Computed values

1. RbNa2Au3Sb2 (R-3m): SOGGA11 heat of formation -0.30 eV per atom